First-principles data

We ran rev-vdW-DF2 on the transfer of one hydrogen atom from Si3H8* to the surface, leaving SiH3SiH2SiH2*, on Cl-modified NiSi(111) (Ni/Si-terminated, 6.9 preadsorbed Cl/nm²) (1.16 nm² cell) (remark: this method missed its lab check on clean surfaces' barriers; any barrier to entering the layer is left out) and found that its energy of the transition state relative to the gas-phase reactant is -0.26 eV. We ran r²SCAN on C_i migration in tetragonal hafnium orthosilicate (HfSiO4) (space group I4_1/amd) (path: the lowest for long-range travel along one line, charge +4) (remark: a rival form or path lies close; not checked against measurements) and found that its migration volume (positive if pressure raises the barrier) is 0.8 Å³, its slope of the migration barrier with tensile biaxial strain in the (001) plane is -15 meV/%, its slope of the migration barrier with tensile strain under uniaxial stress along [100] (minimum over orientations) is -104 meV/% and its slope of the migration barrier with tensile strain under uniaxial stress along [100] (maximum over orientations) is 90 meV/%. When cleavage along a (100) plane doped with Ni at Cu sites in cubic copper (Cu) (space group Fm-3m) (3.92 Ni per nm² or 1 per 4 primitive cells of the plane, neutral cell, cut between atomic planes 1.79 Å apart) is calculated with PBEsol on rescaled r2SCAN geometries (remark: the same calculation in r2SCAN missed its lab check), the change in the relaxed work of separation per Ni atom (its segregation energy from the crystal to the new surface, negative if it embrittles) is 0.38 eV and the relative change in the relaxed work of separation (from the pure crystal's) is 6.6 %. When the aqueous cleavage of the Zn-S bond of Zn(OH)(H2O)2-SH (a cluster model of ZnS) by water (3 further explicit waters, in pure water, hydrolysis) is calculated with LC-ωPBE-D3(BJ)/SMD//B3LYP-D4 (remark: this method missed its lab check; the metal has fewer neighbors than in many solids, so may react far more easily than its film; the metal may hold too few waters; ωB97M-V's barriers on metals are below measured ones), the Gibbs energy barrier at 25 °C (largest rise from the reactants or any minimum reached first) is 67.6 kJ/mol and the log10 of the Eyring rate per bond in s⁻¹ (25 °C, in pure water) is 1.0. We ran r2SCAN with semicore states on a Ga atom (bonded to 4 O at 1.80 to 1.88 Å) in amorphous 2:1:3 indium-gallium-zinc oxide (defect-free, quenched sample 7) (remark: such values missed their lab check; a learned potential made the glass) and found that its quadrupole coupling C_Q of ⁷¹Ga is -14.6 MHz. We ran rev-vdW-DF2 on the elementary step chd* → cyclo[CH2CHCHCHCHCH]* + H* on Mo(110) with coadsorbed I at 5.3 per nm² (1.12 nm² cell, chd: 1,3-cyclohexadiene) (remark: the layer rearranges into a higher form than its reference, and a lower one may exist) and found that its C-H distance in the transition state (breaking bond) is 1.55 Å, its magnitude of the transition state's imaginary frequency (rigid slab) is 880 cm-1, its net Bader charge on the adsorbate in the transition state is -1.14 e and its zero-point correction to the forward barrier is -0.14 eV. We ran HSE06-D3(BJ)//r2SCAN+rVV10 with a ωB97M-V cluster correction on the etch step (*Ge)(*Si)SiF2 + F(g) → (*Ge)SiF3 + *Si• (F• breaking the Si-Si back bond; once the site has reacted with 1 F2; Ge in place of one of the site's Si neighbours) on F-terminated Si(100)-(2×1), one F per dimer atom (1.18 nm² cell) (remark: not checked against measurements; the path was followed in a higher electronic state) and found that its reaction energy (from the separated reactants to the product) is -3.98 eV. When an O atom (bonded to 2 In and 1 Ga; 3.86 Å from the defect) at an O vacancy (charge +2; the missing O was bonded to 1 In and 2 Ga; nearest metals Ga at 1.9 Å, Ga at 2.1 Å, In at 2.1 Å, In at 3.3 Å and Ga at 3.5 Å) in amorphous In-Ga-Zn oxide (In:Ga:Zn = 3:2:1) is calculated with r²SCAN (remark: such values missed their lab check; a learned potential made the glass; includes a lasting rearrangement of the glass; the sign means little, as η is near 1), the quadrupole coupling C_Q of ¹⁷O is 5.55 MHz and the field-gradient asymmetry η is 0.98. We ran r²SCAN on an O atom (bonded to 1 In and 2 Zn; 1.97 Å from the defect) at interstitial H (charge +1; as a hydroxyl; nearest metals Zn at 2.4 Å, In at 2.5 Å, Zn at 2.5 Å, In at 2.9 Å and Zn at 3.1 Å) in non-crystalline In-Zn oxide of metal composition In:Zn = 2:1 (remark: such values missed their lab check; a learned potential made the glass) and found that its quadrupole coupling C_Q of ¹⁷O is 4.18 MHz and its field-gradient asymmetry η is 0.76. We ran r2SCAN on r2SCAN+rVV10 geometries on a free-standing (111) film of 5 cation layers cut from non-polar orthorhombic (Pbcn) ZrO2 (indexed on a 5.0 × 5.6 × 5.2 Å cell, with 1 HF taken up on each face per 48 Å² cell) (remark: not checked against measurements; the Pbcn crystal isn't quite a minimum; it may have no barrier to the lower form; sensitive to the arrangement of H; only metastable) and found that its magnitude of the difference between its faces' vacuum levels is 0.55 eV. When a Cl atom (bonded to Cl, and to Si of the surface) of intact adsorbed Cl2 on bare (0001) β-Si3N4 (coverage 0.67 per nm²) is calculated with r2SCAN ΔSCF on r2SCAN+rVV10 geometries (remark: not checked against measurements; the surface is metastable, as it has a lower form; at best metastable, as a reacted form is lower), the initial-state part of the Cl 2p3/2 shift (relative to Cl bonded to Cl in gaseous Cl2) is 1.43 eV. We ran HSE06 on r2SCAN geometries on an In atom (bonded to 5 O; 3.69 Å from the defect) at an O vacancy holding one H (charge -1; as H on metal; the missing O was bonded to 2 In and 2 Zn; nearest metals Zn at 1.8 Å, In at 2.3 Å, In at 2.4 Å, Zn at 2.7 Å and Zn at 3.6 Å) in non-crystalline In-Zn oxide of metal composition In:Zn = 1:5 (remark: such values missed their lab check, which had only other elements; a learned potential made the glass; it may ionize in a larger cell; metals trap two of the electrons, and in HSE06 such forms are almost never as stable as charge +1) and found that its quadrupole coupling C_Q of ¹¹⁵In is 359 MHz.